Relaxed structures from a DFT study of interstitial N near the interface of amorphous SiO2 on amorphous InGaZnO4

They can include metastable forms and reference structures, such as a clean host or a free molecule. Learned potentials proposed many of the starting structures, and made any amorphous part.

A periodic cell (Ga20In20NO150Si35Zn20, net moment 1 μB), relaxed in r2SCAN:
246
Lattice="11 0 0 0 11 0 0 0 26.3236" pbc="T T T"
Si 9.356 10.091 0.109
Zn 0.547 5.871 0.204
O 7.668 10.013 0.177
O 9.837 0.559 0.429
O 6.808 1.921 0.395
O 1.538 7.664 0.424
O 4.738 3.752 0.539
Zn 8.918 2.162 0.61
Ga 6.326 0.197 0.725
O 2.179 2.45 0.663
O 2.242 10.507 0.774
In 5.474 5.838 0.891
O 9.677 6.061 0.861
O 6.767 7.461 1.113
O 10.018 9.049 1.191
N 1.65 4.942 1.528
Zn 3.248 3.809 1.846
In 8.745 7.512 1.928
Ga 0.889 8.672 1.932
In 1.874 1.014 2.167
O 8.946 3.225 2.224
O 6.049 10.796 2.478
O 0.905 4.72 2.672
O 4.474 5.464 2.681
Zn 4.608 9.381 2.714
O 2.668 8.429 2.843
Ga 10.502 3.552 3.059
O 10.876 7.466 3.142
O 0.735 10.243 3.118
O 5.971 2.848 3.169
O 0.397 1.99 3.33
O 3.506 10.911 3.335
O 3.131 2.521 3.395
Zn 7.801 2.434 3.53
Zn 3.653 6.958 3.696
O 8.145 8.524 3.688
Ga 5.618 4.533 3.814
Zn 7.375 10.267 3.861
In 5.01 1.201 4.003
O 7.083 5.63 4.003
Ga 2.237 9.833 4.144
Zn 0.651 5.968 4.238
O 5.122 8.219 4.249
O 8.555 0.784 4.258
In 10.645 0.593 4.689
O 10.247 4.482 4.668
In 9.906 8.231 4.845
Zn 6.818 7.412 4.878
O 2.445 6.177 4.976
Ga 2.552 2.24 5.139
O 6.136 10.881 5.276
O 1.754 0.587 5.388
O 4.776 4.584 5.457
O 7.258 3.099 5.584
In 8.309 4.941 5.569
O 2.664 9.031 5.712
O 10.659 9.831 5.821
O 4.254 1.911 5.916
O 8.611 6.989 5.957
Zn 5.005 9.305 5.967
O 0.216 6.991 6.101
O 1.868 3.576 6.267
Ga 3.173 4.992 6.294
In 7.907 1.203 6.38
O 10.091 1.819 6.355
Zn 10.854 3.611 6.448
Ga 1.939 7.536 6.527
Ga 5.607 3.459 6.73
O 6.197 7.916 6.94
In 1.966 10.491 7.24
O 9.448 4.772 7.389
O 8.184 10.434 7.412
O 3.053 6.389 7.474
Ga 10.007 6.639 7.528
O 6.121 1.79 7.634
O 6.62 4.883 7.618
O 4.238 10.129 7.585
Ga 4.485 0.947 7.659
Zn 10.043 9.813 7.688
O 4.009 3.894 7.91
Ga 7.516 8.784 7.889
O 2.728 1.258 8.189
O 1.57 8.611 8.169
Zn 5.623 6.583 8.345
Zn 10.328 1.63 8.397
Ga 2.386 3.029 8.438
O 9.224 8.118 8.353
O 8.466 2.199 8.482
O 0.32 10.988 8.503
O 0.538 3.251 8.714
Ga 7.939 4.008 8.652
O 0.369 6.152 8.781
Ga 6.782 1.455 9.438
In 2.279 6.961 9.414
O 4.347 7.619 9.504
O 6.833 9.098 9.59
O 4.998 0.707 9.711
Ga 10.757 4.673 9.652
In 4.748 9.602 9.745
O 6.592 3.293 9.936
Zn 4.809 4.095 9.856
O 8.929 4.871 9.977
Zn 0.923 9.649 10.004
O 3.095 3.029 10.241
O 6.272 6.088 10.417
O 3.471 5.549 10.588
O 2.83 10.107 10.75
O 7.647 0.683 10.866
In 8.347 9.612 10.909
O 10.296 10.317 10.87
In 3.13 1.118 10.977
O 1.372 7.997 11.091
Ga 7.907 5.84 11.237
O 0.522 4.964 11.315
Ga 4.773 6.724 11.316
O 9.754 2.498 11.417
Zn 2.346 4.263 11.534
O 8.946 7.298 11.668
Ga 10.563 0.882 11.839
In 7.727 2.647 11.829
O 1.26 1.591 11.965
O 4.758 8.494 12.037
In 0.127 6.903 12.348
O 5.695 2.503 12.354
Zn 10.556 3.828 12.599
O 7.591 4.634 12.598
In 2.691 8.927 12.73
O 7.572 9.471 12.84
O 3.591 1.101 13.057
O 4.566 5.716 13.074
O 9.915 0.052 13.425
O 2.181 6.861 13.389
Si 5.095 1.527 13.539
O 2.449 4.165 13.462
Ga 5.751 9.189 13.523
O 10.222 5.492 13.633
Zn 8.505 7.89 13.559
O 5.921 0.128 13.654
Zn 7.9 0.199 13.747
O 10.401 8.386 13.701
O 1.361 10.16 13.755
In 5.941 4.213 13.906
Si 3.113 5.621 13.893
In 1.891 2.029 13.989
O 8.207 2.101 14.016
O 10.848 2.688 14.134
Si 10.829 9.882 14.151
O 6.627 7.737 14.393
O 4.073 9.207 14.503
O 5.082 2.523 14.787
Si 9.46 2.551 14.974
Si 9.756 5.456 15.181
O 8.647 6.647 15.401
O 9.09 4.03 15.539
O 6.355 5.287 15.548
O 3.431 5.641 15.48
Si 6.993 6.722 15.62
O 10.372 10.025 15.717
O 2.093 2.019 15.969
O 0.041 5.706 16.112
Si 4.052 9.689 16.069
O 9.725 1.553 16.213
O 5.377 10.595 16.261
O 7.894 10.775 16.44
O 2.738 10.516 16.485
Si 9.5 0.014 16.651
Si 3.596 5.118 17.011
O 6.653 7.408 17.04
Si 2.463 0.997 17.128
O 4.392 3.737 17.074
O 4.221 8.46 17.089
Si 6.51 0.186 17.225
O 6.31 1.784 17.39
O 2.094 4.964 17.617
Si 0.585 5.54 17.613
Si 4.957 2.518 17.94
Si 5.261 7.503 17.87
O 3.784 1.405 17.996
O 4.457 6.113 17.965
O 1.265 0.91 18.21
O 9.902 10.781 18.189
O 0.579 7.032 18.253
O 10.595 4.583 18.47
O 6.478 10.524 18.701
Si 10.914 0.725 19.044
O 10.099 2.104 19.265
O 5.736 8.077 19.319
O 5.34 3.066 19.426
O 2.611 8.157 19.57
Si 10.336 3.618 19.74
Si 1.169 7.425 19.691
Si 5.888 9.605 19.886
O 4.371 9.984 20.33
O 3.09 4.001 20.393
O 0.258 0.067 20.47
O 1.372 6.077 20.546
O 0.175 8.435 20.471
O 9.073 4.143 20.632
O 0.62 3.591 20.711
Si 4.666 3.832 20.662
Si 3.341 8.855 20.846
O 5.231 5.342 20.865
Si 1.78 4.621 21.082
O 6.771 9.773 21.221
Si 0.615 9.752 21.323
O 4.04 7.668 21.721
O 2.191 9.618 21.686
O 4.881 2.993 22.031
Si 5.022 6.425 22.047
Si 8.767 3.969 22.21
O 6.499 6.987 22.326
O 7.462 3.062 22.438
O 1.98 4.781 22.674
O 10.851 9.819 22.724
Si 6.781 10.362 22.75
O 6.076 0.819 22.82
O 8.922 8.047 22.824
O 10.062 3.336 22.935
Si 6.071 2.416 22.956
O 8.518 5.412 22.968
O 8.357 10.617 23.088
Si 7.849 6.9 23.167
O 4.42 5.619 23.351
Si 9.452 9.479 23.41
O 6.131 9.347 23.801
Si 2.963 5.112 23.9
O 5.807 2.856 24.496
Si 10.569 3.459 24.472
O 0.779 2.421 24.724
O 3.004 3.75 24.791
O 2.408 6.394 24.756
O 7.554 6.935 24.77
O 10.86 5.021 24.878
O 3.039 0.969 25.012
O 2.936 9.153 25.007
O 9.708 9.416 24.997
Si 2.273 2.39 25.371
O 9.216 3.2 25.36
In 8.736 5.311 25.55
In 6.246 8.499 25.636
Si 2.805 7.675 25.698
Si 3.236 10.55 25.829
Si 6.032 3.216 26.052
O 6.928 4.577 26.245
O 4.345 7.358 26.227
O 4.846 10.377 26.281

A periodic cell (Ga20In20NO150Si35Zn20, charge -1), relaxed in r2SCAN:
246
Lattice="11 0 0 0 11 0 0 0 26.3236" pbc="T T T"
O 4.712 10.288 0.134
O 7.657 10.025 0.184
Si 9.327 10.032 0.153
O 6.76 1.867 0.355
O 1.579 7.377 0.524
O 9.897 0.479 0.634
Zn 8.98 2.209 0.605
O 4.609 3.641 0.585
Zn 0.49 5.58 0.579
N 1.718 2.54 0.711
Ga 6.264 0.171 0.758
O 0.29 3.055 0.775
O 1.972 10.284 0.771
In 5.402 5.752 0.957
O 9.586 5.912 1.016
O 6.724 7.403 1.129
O 9.992 8.929 1.137
In 0.844 0.803 1.661
Ga 0.972 8.574 1.94
Zn 2.878 3.653 1.994
In 8.694 7.453 1.98
O 9.044 3.211 2.225
O 1.196 4.867 2.334
O 6.114 10.803 2.515
Ga 10.79 3.606 2.702
O 4.348 5.459 2.691
Zn 4.636 9.451 2.788
O 2.69 8.493 2.857
O 10.905 7.435 3.106
O 0.62 10.191 3.125
O 6.076 2.857 3.176
O 0.497 2.005 3.361
O 3.576 10.981 3.362
Zn 7.902 2.476 3.52
O 3.4 2.856 3.657
Zn 3.667 7.013 3.716
O 8.171 8.537 3.689
Ga 5.501 4.487 3.803
O 7.016 5.613 3.919
Zn 7.425 10.29 3.893
In 5.034 1.274 4.022
Zn 0.802 5.896 3.991
Ga 2.235 10.01 4.095
O 8.591 0.815 4.278
O 5.149 8.235 4.274
O 10.384 4.485 4.469
In 10.662 0.67 4.744
In 9.976 8.225 4.812
Zn 6.833 7.376 4.879
O 2.453 6.192 4.975
Ga 2.583 2.261 5.154
In 8.441 4.923 5.329
O 6.192 10.928 5.303
O 1.762 0.62 5.408
O 4.835 4.67 5.517
O 7.307 3.153 5.635
O 2.604 9.091 5.657
O 10.572 9.877 5.812
O 8.63 6.944 5.859
O 4.274 1.915 5.989
Zn 5.044 9.35 5.95
O 0.224 7.027 6.099
O 1.891 3.583 6.334
Zn 10.891 3.678 6.293
Ga 3.191 5.008 6.296
In 7.912 1.226 6.386
O 10.109 1.897 6.365
Ga 1.947 7.562 6.468
Ga 5.653 3.511 6.757
O 6.223 7.945 6.926
In 2.013 10.508 7.243
O 9.462 4.768 7.289
O 3.075 6.439 7.446
Ga 10.008 6.625 7.476
O 8.168 10.508 7.535
O 4.264 10.148 7.573
Ga 4.527 0.972 7.677
O 6.159 1.831 7.662
O 6.59 4.912 7.716
Zn 10.044 9.839 7.686
O 4.024 3.934 7.934
Ga 7.523 8.813 7.886
O 1.599 8.637 8.172
O 2.771 1.26 8.275
Zn 5.606 6.596 8.303
O 9.225 8.117 8.29
Zn 10.388 1.686 8.367
Ga 2.417 3.05 8.445
O 0.342 0.014 8.471
O 8.513 2.215 8.501
Ga 7.985 4.025 8.598
O 0.588 3.248 8.802
O 0.367 6.164 8.764
Ga 6.86 1.45 9.44
In 2.286 6.974 9.38
O 4.37 7.625 9.494
O 6.846 9.05 9.604
O 5.07 0.691 9.719
Ga 10.783 4.688 9.652
In 4.772 9.604 9.727
Zn 4.88 4.132 9.84
O 8.948 4.902 9.939
O 6.652 3.284 9.954
Zn 0.953 9.651 9.959
O 3.17 3.057 10.261
O 6.248 6.048 10.453
O 3.447 5.59 10.59
O 2.855 10.112 10.739
O 10.321 10.305 10.831
O 7.699 0.677 10.908
In 3.157 1.127 10.924
In 8.381 9.581 10.875
O 1.385 8.009 11.086
Ga 7.911 5.84 11.213
O 0.535 4.981 11.323
Ga 4.761 6.734 11.313
O 9.78 2.523 11.411
Zn 2.366 4.273 11.522
O 8.953 7.298 11.646
Ga 10.572 0.888 11.775
In 7.752 2.696 11.801
O 1.275 1.578 11.931
O 4.751 8.49 12.051
In 0.138 6.905 12.33
O 5.729 2.512 12.368
Zn 10.591 3.83 12.604
O 7.615 4.662 12.609
In 2.688 8.938 12.708
O 7.56 9.451 12.796
O 3.609 1.107 13.025
O 4.555 5.712 13.084
O 9.925 0.058 13.368
O 2.175 6.87 13.398
Si 5.105 1.53 13.533
O 2.433 4.168 13.46
Zn 8.501 7.887 13.538
Ga 5.752 9.193 13.521
Zn 7.902 0.228 13.554
O 10.225 5.497 13.627
O 5.927 0.125 13.655
O 10.394 8.39 13.67
O 1.362 10.162 13.759
In 1.898 2.008 13.948
In 5.943 4.214 13.889
Si 3.1 5.622 13.893
O 8.213 2.096 13.986
O 10.858 2.676 14.138
Si 10.818 9.889 14.115
O 6.642 7.756 14.407
O 4.076 9.216 14.512
O 5.08 2.522 14.785
Si 9.458 2.533 14.954
Si 9.75 5.441 15.168
O 8.648 6.635 15.409
O 9.084 4.014 15.52
O 6.344 5.293 15.536
O 3.407 5.647 15.486
Si 6.996 6.722 15.621
O 10.329 10.02 15.673
O 2.127 2.013 15.928
O 0.039 5.677 16.102
Si 4.05 9.689 16.076
O 9.696 1.534 16.201
O 5.368 10.597 16.293
O 2.733 10.509 16.503
O 7.882 10.739 16.536
Si 9.484 10.993 16.642
Si 3.583 5.12 17.01
O 6.65 7.395 17.049
Si 2.473 1.009 17.107
O 4.386 3.742 17.065
O 4.215 8.454 17.096
Si 6.494 0.182 17.269
O 6.311 1.787 17.407
O 2.084 4.961 17.63
Si 0.563 5.505 17.606
Si 4.955 2.527 17.933
Si 5.256 7.496 17.873
O 3.784 1.413 17.991
O 4.447 6.109 17.971
O 1.267 0.973 18.181
O 9.958 10.737 18.16
O 0.516 6.992 18.261
O 10.577 4.527 18.443
O 6.415 10.549 18.764
Si 10.931 0.712 19.015
O 10.061 2.054 19.258
O 5.721 8.072 19.327
O 5.328 3.086 19.417
O 2.551 8.086 19.591
Si 10.32 3.568 19.72
Si 1.091 7.385 19.703
Si 5.826 9.595 19.919
O 4.291 9.934 20.334
O 0.317 0.05 20.429
O 3.107 4.098 20.386
O 0.109 8.423 20.462
O 0.638 3.519 20.649
O 9.062 4.103 20.611
O 1.249 6.044 20.579
Si 4.676 3.859 20.659
O 5.311 5.34 20.885
Si 3.288 8.786 20.86
Si 1.742 4.595 21.069
Si 0.582 9.733 21.306
O 6.666 9.745 21.284
O 4.008 7.61 21.726
O 2.139 9.533 21.718
O 4.857 2.988 22.012
Si 5.012 6.391 22.08
Si 8.741 3.981 22.195
O 7.435 3.073 22.454
O 6.438 7.018 22.461
O 1.915 4.705 22.662
O 10.784 9.864 22.68
O 6.017 0.831 22.838
Si 6.711 10.37 22.801
O 10.057 3.409 22.92
O 8.496 5.444 22.891
O 8.875 8.083 22.88
Si 6.035 2.432 22.971
O 8.293 10.645 23.084
Si 7.842 6.895 23.216
O 4.374 5.526 23.32
Si 9.408 9.532 23.409
Si 2.916 5.032 23.875
O 6.088 9.397 23.911
O 0.718 2.324 24.549
O 5.73 2.866 24.5
Si 10.514 3.418 24.485
O 2.372 6.317 24.703
O 2.945 3.661 24.757
O 7.604 6.891 24.828
O 10.825 4.934 25.04
O 9.729 9.561 24.985
O 2.87 9.039 25.088
O 2.944 0.914 25.235
O 9.086 3.1 25.247
Si 2.136 2.358 25.345
In 8.692 5.223 25.654
Si 2.772 7.521 25.719
In 6.209 8.42 25.683
Si 3.118 10.426 25.953
Si 5.92 3.161 26.086
O 4.337 7.228 26.175
O 6.832 4.522 26.283

A periodic cell (Ga20In20NO150Si35Zn20, net moment 1 μB), relaxed in r2SCAN:
246
Lattice="11 0 0 0 11 0 0 0 26.3236" pbc="T T T"
O 4.779 10.345 0.041
O 7.616 9.967 0.127
Si 9.275 9.945 0.154
O 6.803 1.869 0.32
N 1.982 2.92 0.547
O 4.666 3.656 0.484
O 1.477 7.416 0.517
O 9.784 0.418 0.64
Zn 8.847 2.159 0.55
Zn 0.421 5.654 0.63
Ga 6.293 0.171 0.733
O 0.694 2.609 0.806
O 2.133 10.676 0.812
In 5.359 5.729 0.885
O 9.504 5.934 0.943
O 6.608 7.414 1.15
O 9.901 8.871 1.198
In 0.621 0.654 1.727
In 8.556 7.362 2.028
Zn 2.914 3.792 2.107
Ga 0.775 8.391 2.066
O 9.099 3.081 2.199
O 1.023 4.789 2.346
O 6.21 10.832 2.499
O 4.299 5.352 2.648
Ga 10.735 3.529 2.878
O 2.47 8.322 2.905
Zn 4.917 9.386 2.919
O 0.558 10.068 3.144
O 6.062 2.817 3.16
O 10.698 7.272 3.155
O 0.458 1.902 3.399
O 3.673 10.761 3.394
Zn 7.888 2.42 3.517
O 3.323 2.699 3.619
Zn 3.59 6.935 3.681
O 8.094 8.496 3.736
Ga 5.536 4.465 3.785
O 7.041 5.581 3.902
In 5.002 1.224 4.009
Zn 7.46 10.284 3.954
Zn 0.696 5.823 4.106
Ga 2.246 9.869 4.055
O 8.607 0.796 4.334
O 5.104 8.072 4.288
O 10.324 4.374 4.568
In 10.668 0.602 4.85
In 9.89 8.181 4.867
O 2.412 6.087 4.956
Zn 6.801 7.316 4.958
Ga 2.571 2.193 5.185
O 6.128 10.838 5.281
O 1.781 0.531 5.391
In 8.385 4.868 5.416
O 4.818 4.611 5.48
O 7.274 3.09 5.62
O 2.64 9.01 5.662
O 10.628 9.782 5.849
O 8.584 6.888 5.908
O 4.277 1.877 5.98
Zn 4.971 9.282 5.971
O 0.192 6.944 6.083
O 1.876 3.526 6.335
Ga 3.183 4.959 6.297
In 7.917 1.213 6.444
O 10.106 1.828 6.445
Zn 10.876 3.613 6.442
Ga 1.913 7.51 6.473
Ga 5.621 3.46 6.751
O 6.198 7.912 6.949
In 2.005 10.442 7.247
O 9.435 4.727 7.332
O 3.045 6.389 7.438
Ga 9.998 6.577 7.51
O 8.205 10.431 7.452
O 4.237 10.11 7.605
Ga 4.499 0.932 7.687
O 6.138 1.782 7.672
O 6.589 4.873 7.676
Zn 10.063 9.758 7.726
O 4.008 3.889 7.916
Ga 7.507 8.789 7.902
O 1.546 8.577 8.144
O 2.734 1.23 8.229
O 9.202 8.062 8.309
Ga 2.383 3.01 8.432
Zn 5.628 6.567 8.354
Zn 10.345 1.611 8.464
O 8.476 2.187 8.53
O 0.338 10.959 8.502
Ga 7.947 4.003 8.639
O 0.542 3.22 8.771
O 0.365 6.113 8.764
In 2.273 6.95 9.381
Ga 6.788 1.455 9.476
O 4.342 7.616 9.495
O 6.838 9.097 9.607
O 5.009 0.692 9.736
Ga 10.763 4.653 9.672
Zn 4.818 4.097 9.844
In 4.751 9.591 9.77
O 6.601 3.294 9.96
O 8.931 4.888 9.958
Zn 0.924 9.65 10.004
O 3.106 3.032 10.243
O 6.269 6.102 10.424
O 3.467 5.554 10.579
O 2.823 10.106 10.758
O 7.649 0.69 10.916
In 8.347 9.618 10.923
O 10.292 10.331 10.868
In 3.12 1.12 10.962
O 1.366 7.996 11.07
Ga 7.909 5.854 11.225
O 0.529 4.977 11.326
Ga 4.763 6.729 11.31
O 9.759 2.518 11.418
Zn 2.354 4.266 11.529
O 8.942 7.317 11.659
Ga 10.558 0.895 11.839
In 7.732 2.681 11.834
O 1.256 1.597 11.966
O 4.754 8.505 12.033
In 0.119 6.918 12.336
O 5.701 2.524 12.371
Zn 10.57 3.84 12.604
O 7.588 4.664 12.602
In 2.682 8.94 12.719
O 7.564 9.477 12.85
O 3.589 1.114 13.047
O 4.554 5.732 13.072
O 9.911 0.065 13.425
O 2.17 6.881 13.382
Si 5.088 1.541 13.541
O 2.441 4.183 13.463
Ga 5.744 9.203 13.521
O 10.201 5.51 13.616
Zn 8.496 7.894 13.558
O 5.916 0.142 13.663
Zn 7.893 0.224 13.711
O 10.392 8.397 13.699
O 1.356 10.167 13.757
In 5.927 4.226 13.899
Si 3.101 5.641 13.888
In 1.895 2.042 13.983
O 8.207 2.12 14.016
O 10.851 2.702 14.138
Si 10.823 9.892 14.15
O 6.607 7.741 14.388
O 4.065 9.237 14.496
O 5.058 2.536 14.79
Si 9.461 2.568 14.972
Si 9.744 5.473 15.165
O 8.633 6.661 15.395
O 9.092 4.047 15.54
O 6.345 5.291 15.547
O 3.414 5.681 15.477
Si 6.979 6.73 15.613
O 10.372 10.04 15.719
O 2.083 2.04 15.967
O 0.042 5.736 16.076
Si 4.043 9.71 16.063
O 9.724 1.571 16.213
O 5.377 10.597 16.281
O 7.896 10.787 16.448
O 2.737 10.542 16.493
Si 9.501 0.031 16.647
Si 3.579 5.152 17.003
O 6.642 7.418 17.035
Si 2.464 1.026 17.129
O 4.367 3.767 17.052
O 4.2 8.464 17.066
Si 6.515 0.211 17.223
O 6.309 1.811 17.358
O 2.076 5.007 17.616
Si 0.571 5.593 17.582
Si 4.96 2.552 17.904
Si 5.248 7.526 17.856
O 3.789 1.439 17.989
O 4.445 6.135 17.97
O 1.272 0.951 18.223
O 0.561 7.1 18.195
O 9.908 10.815 18.188
O 10.565 4.65 18.442
O 6.502 10.579 18.718
Si 10.908 0.774 19.037
O 10.088 2.156 19.249
O 5.719 8.127 19.297
O 5.37 3.121 19.376
O 2.592 8.244 19.516
Si 1.159 7.493 19.629
Si 10.339 3.673 19.708
Si 5.882 9.649 19.876
O 4.361 10.057 20.292
O 3.141 4.071 20.384
O 0.164 8.48 20.44
O 0.238 0.12 20.473
O 1.389 6.13 20.451
O 0.659 3.633 20.629
Si 4.723 3.898 20.616
O 9.105 4.212 20.641
O 5.297 5.408 20.805
Si 3.332 8.923 20.795
Si 1.798 4.684 21.007
O 6.735 9.763 21.239
Si 0.6 9.792 21.302
O 4.068 7.737 21.64
O 2.18 9.657 21.663
O 4.972 3.053 21.975
Si 5.054 6.5 21.973
Si 8.809 4.004 22.215
O 6.529 7.039 22.322
O 7.555 3.025 22.433
O 1.939 4.884 22.599
O 10.832 9.844 22.705
O 6.072 0.83 22.794
Si 6.741 10.354 22.768
Si 6.124 2.43 22.915
O 10.154 3.476 22.924
O 8.947 8.034 22.9
O 8.495 5.411 23.035
O 8.32 10.591 23.121
Si 7.84 6.913 23.216
O 4.419 5.706 23.259
Si 9.455 9.493 23.426
Si 2.96 5.211 23.788
O 6.066 9.369 23.838
O 5.836 2.872 24.445
O 0.871 2.381 24.5
Si 10.619 3.419 24.478
O 3.1 3.795 24.587
O 2.369 6.444 24.663
O 7.522 6.926 24.814
O 9.767 9.493 25.011
O 3.101 1.032 25.106
O 10.927 4.891 25.135
Si 2.345 2.485 25.171
O 2.802 9.156 25.183
O 9.215 3.061 25.251
In 8.715 5.229 25.538
Si 2.708 7.614 25.744
In 6.13 8.439 25.651
Si 3.182 10.583 25.936
Si 5.99 3.177 26.022
O 4.261 7.282 26.219
O 6.906 4.521 26.264

A periodic cell (Ga20In20NO150Si35Zn20, charge -3), relaxed in r2SCAN:
246
Lattice="11 0 0 0 11 0 0 0 26.3236" pbc="T T T"
Si 9.24 10.031 0.102
O 7.555 9.88 0.153
O 4.686 10.203 0.227
O 6.733 1.862 0.327
O 1.873 10.403 0.32
O 9.554 0.511 0.459
N 1.541 0.843 0.466
O 4.71 3.755 0.544
O 1.586 7.46 0.504
Zn 0.589 5.67 0.586
Ga 6.291 0.149 0.703
Zn 8.864 2.196 0.677
O 1.963 3.162 0.662
In 5.502 5.73 0.975
O 9.678 5.97 1.096
O 6.815 7.337 1.172
O 9.963 8.999 1.155
Ga 0.788 8.8 1.917
Zn 2.951 4.127 1.985
In 8.746 7.48 2.094
In 1.846 1.45 2.338
O 9.075 3.236 2.266
O 1.014 4.945 2.424
Zn 4.5 9.578 2.445
O 6.083 10.917 2.482
O 4.286 5.501 2.686
O 2.538 8.619 2.742
Ga 10.616 3.834 3.015
O 0.657 10.429 3.12
O 3.457 0.096 3.208
O 6.037 2.987 3.17
O 10.809 7.644 3.215
O 3.203 2.765 3.494
Zn 7.878 2.609 3.625
Zn 3.54 7.144 3.593
O 0.511 2.353 3.703
Ga 5.538 4.621 3.817
O 8.117 8.586 3.811
In 5.009 1.334 3.94
Zn 7.36 10.371 3.89
O 7.009 5.761 4.024
O 4.99 8.408 3.982
Zn 0.679 6.095 4.064
Ga 2.204 10.019 4.083
O 8.567 0.87 4.283
O 10.161 4.764 4.621
In 10.648 0.688 4.701
Zn 6.591 7.557 4.678
O 2.413 6.306 4.938
In 9.89 8.362 4.998
O 6.056 0.001 5.244
Ga 2.525 2.379 5.184
O 1.831 0.681 5.375
O 4.78 4.716 5.487
O 7.301 3.199 5.608
O 2.704 9.133 5.621
In 8.203 5.169 5.69
Zn 4.904 9.441 5.812
O 4.276 2.052 5.926
O 10.854 9.928 5.886
Ga 3.138 5.09 6.238
O 0.224 7.089 6.184
O 1.844 3.71 6.309
Zn 10.803 3.756 6.268
O 8.598 7.23 6.323
In 7.924 1.258 6.396
O 10.124 1.932 6.365
Ga 1.962 7.656 6.475
Ga 5.609 3.51 6.718
O 6.061 7.968 6.658
O 8.257 10.288 7.034
In 1.967 10.577 7.208
O 9.484 4.844 7.419
O 3.177 6.522 7.403
O 4.227 10.198 7.539
Ga 4.522 1.005 7.595
O 6.654 4.945 7.584
Ga 7.594 8.63 7.58
O 6.155 1.832 7.656
Ga 10.084 6.739 7.661
Zn 10.054 9.942 7.716
O 4.046 4.016 7.94
Zn 5.282 6.662 7.939
O 2.795 1.337 8.21
O 1.652 8.67 8.167
Zn 10.422 1.753 8.359
O 0.373 0.08 8.515
O 8.498 2.17 8.49
Ga 2.466 3.11 8.502
Ga 7.981 4.021 8.618
O 9.316 8.252 8.578
O 0.632 3.272 8.83
O 0.429 6.175 8.866
O 6.88 9.119 9.282
In 2.324 7.019 9.413
Ga 6.832 1.453 9.495
O 4.418 7.612 9.473
In 4.827 9.605 9.607
O 5.088 0.693 9.738
Ga 10.799 4.67 9.702
Zn 4.92 4.226 9.849
O 6.664 3.31 9.93
O 8.959 4.832 10.007
Zn 1.014 9.681 9.97
O 3.24 3.06 10.288
O 3.446 5.612 10.61
O 6.264 5.977 10.56
In 8.518 9.203 10.577
O 2.909 10.097 10.712
O 10.326 10.243 10.783
In 3.23 1.111 10.931
O 7.752 0.721 10.955
O 1.413 8.02 11.125
Ga 7.93 5.792 11.266
Ga 4.787 6.727 11.318
O 9.858 2.517 11.38
O 0.581 4.946 11.362
Zn 2.419 4.255 11.549
O 9.047 7.217 11.61
Ga 10.588 0.839 11.691
In 7.819 2.752 11.782
O 1.313 1.497 11.913
O 4.742 8.445 12.066
O 5.769 2.499 12.36
In 0.207 6.852 12.367
O 7.514 9.319 12.478
Zn 10.673 3.773 12.638
O 7.668 4.65 12.691
In 2.713 8.938 12.703
Zn 7.919 0.185 12.997
O 3.671 1.07 13.044
O 4.561 5.664 13.111
O 9.938 0.015 13.294
O 2.192 6.84 13.43
Zn 8.534 7.952 13.449
Si 5.186 1.487 13.522
O 2.441 4.123 13.487
Ga 5.803 9.171 13.457
O 6.01 0.072 13.587
O 10.272 5.446 13.657
O 10.415 8.366 13.653
O 1.378 10.159 13.789
In 1.902 1.887 13.933
O 8.237 2.002 13.883
In 5.962 4.183 13.905
Si 3.109 5.58 13.911
Si 10.818 9.878 14.083
O 10.876 2.591 14.155
O 6.794 7.849 14.442
O 4.126 9.194 14.507
O 5.189 2.45 14.8
Si 9.43 2.438 14.897
Si 9.76 5.352 15.183
O 9.052 3.927 15.464
O 6.323 5.362 15.498
O 3.399 5.627 15.509
O 8.704 6.563 15.479
Si 7.067 6.741 15.625
O 10.306 9.987 15.634
O 2.172 1.967 15.913
O 0.05 5.516 16.14
Si 4.093 9.661 16.066
O 9.634 1.475 16.184
O 5.39 10.594 16.291
O 2.769 10.468 16.514
Si 9.478 10.935 16.639
O 7.892 10.633 16.672
O 4.442 3.717 17.029
Si 3.62 5.086 17.014
Si 2.515 0.975 17.1
O 6.696 7.387 17.066
O 4.257 8.428 17.094
Si 6.497 0.144 17.309
O 6.356 1.756 17.43
Si 0.596 5.381 17.636
O 2.137 4.895 17.664
Si 4.995 2.509 17.919
Si 5.293 7.466 17.872
O 3.823 1.397 17.981
O 4.488 6.076 17.969
O 10.046 10.665 18.127
O 1.319 0.957 18.188
O 0.5 6.865 18.299
O 10.658 4.371 18.487
O 6.318 10.539 18.809
Si 10.997 0.622 19.015
O 10.107 1.935 19.328
O 5.73 8.031 19.338
O 5.343 3.094 19.394
O 2.525 7.947 19.641
Si 10.402 3.445 19.786
Si 1.059 7.257 19.75
Si 5.774 9.546 19.95
O 3.141 4.087 20.448
O 4.229 9.825 20.37
O 0.404 10.916 20.4
O 0.078 8.312 20.49
O 1.187 5.922 20.635
O 0.716 3.383 20.719
Si 4.714 3.829 20.669
O 9.156 4.013 20.66
O 5.364 5.297 20.914
Si 3.262 8.653 20.91
Si 1.766 4.511 21.166
Si 0.572 9.62 21.328
O 6.615 9.707 21.31
O 4.002 7.498 21.77
O 2.108 9.374 21.781
O 4.938 2.921 21.979
Si 5.017 6.293 22.147
Si 8.81 3.901 22.242
O 7.526 2.949 22.438
O 6.425 6.962 22.53
O 1.94 4.67 22.744
O 10.744 9.816 22.673
O 8.868 8.005 22.823
Si 6.675 10.312 22.836
O 6.022 0.787 22.892
O 8.496 5.374 22.868
Si 6.095 2.389 22.971
O 10.125 3.391 23.009
O 8.264 10.558 23.098
Si 7.858 6.816 23.223
O 4.402 5.402 23.36
Si 9.377 9.441 23.408
O 6.025 9.355 23.938
Si 2.975 4.827 23.988
O 5.844 2.928 24.463
Si 10.602 3.398 24.577
O 0.758 2.313 24.725
O 3.031 3.424 24.73
O 7.668 6.845 24.836
O 2.485 6.14 24.853
O 3.219 0.854 24.973
O 3.005 8.918 24.988
O 9.656 9.395 24.985
O 10.912 4.923 25.136
O 9.181 3.146 25.366
Si 2.159 2.152 25.628
In 8.8 5.25 25.747
Si 2.827 7.458 25.742
In 6.243 8.328 25.697
Si 3.231 10.398 25.696
Si 5.987 3.202 26.05
O 6.962 4.502 26.306
O 4.384 7.219 26.272
